Calculated properties

hybrid DFT (HSE06) gives a neutral magnesium vacancy (site 1 of 2) in Mg₃Hf₂TaN₆ (C2/m) (36-atom supercell) a density of states within about 0.4 eV of the Fermi level of 0.089 states/eV per atom.

HSEsol predicts that a slab model of the (100) surface of BaRuIrAs₂ (≈8 Å thick, Ru → Rh substitution at the outermost Ru sites) has a calculated band gap of 0.00 eV.

DFT (r2SCAN) gives the (010) surface of Ti₃CN₂ (Cmcm) (12.7-Å-thick slab) a work function of 3.31 eV.

DFT (PBEsol) predicts that CdZn₃Te₄ (R3m) has a volume of 29.4 Å³ per atom.

DFT (r2SCAN) predicts that Mg2Cd6S3Se5 (Cm) has a lattice constant a of 28.50 Å, a lattice constant b of 4.245 Å and a lattice constant c of 7.354 Å.

G0W0+BSE predicts that GeTiO₄ (Pmmm) has a refractive index at 589 nm with excitons of 2.251.

PET-OMat-S (machine-learned potential) gives Ni₇Al (I4/mmm) (remark: without LO-TO splitting) a highest zone-center phonon frequency of 331 cm⁻¹.

HSEsol gives Pd3Cu2Au3 (Amm2) a density of states within about 0.4 eV of the Fermi level of 0.277 states/eV per atom.

hybrid DFT (HSE06) gives a neutral calcium vacancy (next to 4 Se and 2 Te) in Ca₅Se₄Te (I4/m) (30-atom supercell) a calculated widest gap near the Fermi level of 2.882 eV and a calculated gap between filled and empty levels of 0.000 eV.

DFT (PBEsol) predicts that La₃Pd₂Ag (R3̄c) has an elastic constant C33 of 93.05 GPa, an elastic constant C44 of 16.93 GPa, a Poisson's ratio (Hill average) of 0.404, a longitudinal speed of sound in a polycrystal of 3.250 km/s, a transverse speed of sound in a polycrystal of 1.307 km/s and an elastic Debye temperature of 146.2 K.

DFT (PBEsol) gives neutral germanium on the platinum site (5-fold site) in Ba₂Pt₃CuGe₄ (P4̄m2) (30 atoms per supercell, pure elements as reference) a formation energy of 0.75 eV.

rMS-RPBEl gives an iridium atom occupying a copper lattice site in stannite-type Cu₂ZnGeS₄ (sublattice concentration 1/8) (remark: doubtful: the moment doesn't fit the electron count, so bands are partly filled on this k-mesh) a net spin moment of the cell of 0.666 μB and a largest spin moment on one atom of 0.343 μB.

hybrid DFT (HSE06) predicts that the (100) surface of AcZnPO (P4/nmm) (6.1-Å-thick slab) has a mean distance to the nearest neighbour of 2.367 Å, a distance between the film's outermost nuclei of 4.271 Å and a shortest distance between two atoms of 2.325 Å.

hybrid DFT (HSE06) predicts that the (101̄0) surface of AlSiO₃ (P3̄1m) (16.4-Å-thick slab) has a calculated band gap of 5.11 eV.

hybrid DFT (HSE06) predicts that the (11-20) surface of In3Ga2As2Sb3 (R3m) (6.6 Å film) has a calculated smallest direct gap of 1.033 eV.

SevenNet-l3i5 (machine-learned potential) predicts that neutral hafnium on the scandium site in ScHfZr₆ (Amm2) (32 atoms per supercell, pure elements as reference) has a formation energy of 0.06 eV.

PET-OMat-S (machine-learned potential) predicts that LaZrPd2 (P4/mmm) (remark: without LO-TO splitting) has a highest zone-center phonon frequency of 157 cm⁻¹.

DFT (r2SCAN) gives a neutral Al-on-Ag antisite (next to 12 Ag) in Ag7Al (C2/m) (32-atom cell) a mean outward shift of the defect site's first shell of neighbours of -0.027 Å and a largest shift of a host atom of 0.037 Å.

r2SCAN+rVV10 predicts that the (001) surface of Ti₅MnPt₆ (Immm) (17.6-Å-thick slab) (remark: doubtful: it includes the strain energy of another functional's geometry) has a surface energy of 2.57 J/m².

DFT (r2SCAN) predicts that Ge₃Si₅C₆ (P1) has a lattice constant a of 3.198 Å, a lattice constant b of 5.634 Å and a lattice constant c of 10.06 Å.

DFT (PBEsol) gives the (010) surface of BaFeN3 (C2/m) (6.6 Å film) (remark: doubtful) a density of states within about 0.2 eV of the Fermi level of 0.276 states/eV per atom, a spin polarisation near the Fermi level of -37.99 % and a largest spin moment on one atom of 0.433 μB.

DFT (r2SCAN) gives neutral aluminum on the gallium site in GaAl₅Sb₆ (Pmm2) (48 atoms per supercell, pure elements as reference) a formation energy of -0.09 eV.

hybrid DFT (HSE06) predicts that MgInAl (P4/nmm) has a calculated band gap of 0.00 eV.

hybrid DFT (HSE06) predicts that a copper atom occupying a silver lattice site in BaAg₂F₈ (I422) (sublattice concentration 1/6) has a calculated widest gap near the Fermi level of 3.838 eV and a calculated gap between filled and empty levels of 3.838 eV.